Calculated properties

We ran r2SCAN+rVV10 on tetragonal NbWO4 (space group I41md, No. 109) and found that its mean atomic volume is 11.4 Å³ per atom.
When tetragonal KCo2Se2 (space group I4/mmm, No. 139) is calculated with HSE12s, the net spin moment is 1.00 μ_B/atom.
We ran r2SCAN+D3(BJ) on a substitutional Bi impurity at the Ta site in rhombohedral TaS2 (space group R-3m, No. 166) (1 in 8) (remark: doubtful: it includes the strain energy of another functional's geometry) and found that its substitution energy is 3.99 eV.
When rhombohedral TlAsTe2 (space group R3m, No. 160) is calculated with HSE06, the theoretical Eg is 0.73 eV. In the lab, TlAsTe2 (amorphous) shows an optical gap of 0.62 eV (300 K).
When bixbyite In2O3 (space group Ia-3) is calculated with HSE06, the theoretical largest energy gap near the Fermi level is 2.597 eV and the theoretical electronic gap between occupied and empty levels is 2.597 eV. In experiments on it, the band gap is 2.8 eV (indirect).
When CdZn2HgS3Se (space group P1) is calculated with GGA-PBEsol, the theoretical Eg is 0.68 eV.
We ran rev-vdW-DF2 on rhombohedral TaNb3S8 (space group R3m, No. 160) (remark: doubtful: the cells may differ in a second way, such as a distortion that only some of them made, so their differences needn't come from the stated change) and found that its mean density of states in a window of roughly ±0.4 eV centred on EF is 0.685 states/eV per atom and its energy relative to the composition-weighted average of TaS2 and NbS2 in their R3m forms is -2.489 meV atom⁻¹.
When a sheet of MnNi2S6 (space group C2/m) (2 layers) is calculated with MS1, the valence band maximum below the vacuum level is 5.85 eV.
When triclinic La7Pt28Al19Sn2 (space group P1, No. 1) (far pair) is calculated with r²SCAN, the mean density of states in a window of roughly ±0.4 eV centred on EF is 0.276 states/eV per atom and the pair interaction energy (negative = attractive) is -1.219 eV.
We ran rVV10 on Sn substituting for As (next to 3 Se) in As2SSe2 (space group P-1) (1 in 12) and found that its substitution energy is -0.40 eV.
When the (110) facet of cubic FeRh2In (space group Fm-3m, No. 225) (8.7 Å film) is calculated with HSE12s (remark: doubtful: it includes the strain energy of another functional's geometry), the surface energy per unit area is 1.75 J/m^2.
We ran r²SCAN on a substitutional Pt impurity at the Au site (site 3 of 4) in tetragonal PdAu9Ag2 (space group P4/mmm, No. 123) (1 in 36) and found that its a is 4.148 Å, its c-axis length is 11.98 Å, its doped-site bond distance d_avg, averaged over the 12 nearest neighbours is 2.884 Å and its relative change in volume per atom is -0.321 %.
When the (110) surface of Sr2Zn3 (space group Cmce) (5.0 Å film) is calculated with GGA-PBEsol, the mean density of states in a window of roughly ±0.2 eV centred on EF is 0.791 states/eV per atom.
When a substitutional Zr impurity at the La site in trigonal MgLaIr2Ge2 (space group P-3m1, No. 164) (1 in 6) is calculated with HSE06, the mean density of states in a window of roughly ±0.4 eV centred on EF is 0.501 states/eV per atom.
When a neutral Se monovacancy (site 7 of 9) in trigonal Pt5Se9Te (space group P3m1, No. 156) (45-atom cell) is calculated with r2SCAN+D3(BJ), the mean density of states in a window of roughly ±0.4 eV centred on EF is 0.260 states/eV per atom.
When a neutral Rh-on-Al antisite defect in trigonal Hf3RhCu2Al3 (space group P31m, No. 157) (54-atom cell, from the pure elements) is calculated with GGA-PBEsol, the E_f is 0.76 eV.
We ran r²SCAN on tetragonal Ba2IrRhSb2F2 (space group P-4m2, No. 115) and found that its mean atomic volume is 22.8 Å³ per atom.
We ran PET-OMat-S (machine-learned potential) on a neutral Se monovacancy (site 3 of 4) in a sheet of Ta3WSe8 (36-atom cell, from the pure elements) and found that its E_f is 2.83 eV.
We ran vdW-DF on orthorhombic Sr4Pt2Cd6Al5Ga3 (space group Fmm2, No. 42) (remark: doubtful: it includes the strain energy of another functional's geometry) and found that its energy relative to the composition-weighted average of Sr2PtCd3Ga4 and Sr2PtCd3Al4 in their P-4m2 forms is -6.865 meV atom⁻¹.
We ran RS-DDH on a substitutional Bi impurity at the Hf site in cubic Gd2Hf2O7 (space group Fd-3m, No. 227) (1 in 8) and found that its theoretical largest energy gap near the Fermi level is 2.290 eV, its theoretical electronic gap between occupied and empty levels is 1.602 eV, its M_tot per cell is 57 μB and its maximum spin magnetic moment on a single atom is 6.937 μB.
When orthorhombic Ru3Co2Cu (space group Amm2, No. 38) is calculated with PET-OMat-S (machine-learned potential), the softest optical mode frequency at q = 0 (negative if unstable) is 96.45 cm^-1.
We ran r²SCAN on a neutral Ta monovacancy (3-fold site) in trigonal TaNbC2 (space group P31m, No. 157) (36-atom cell, from the pure elements) and found that its E_f is 2.64 eV.
We ran GGA-PBEsol on BaGe3 (space group I4/mmm) and found that its mean atomic volume is 23.4 Å³ per atom.
We ran GGA-PBEsol on a neutral interstitial H atom in rhombohedral Sr2Pt3Sn (space group R-3m, No. 166) (24-atom cell) and found that its mean density of states in a window of roughly ±0.4 eV centred on EF is 0.432 states/eV per atom.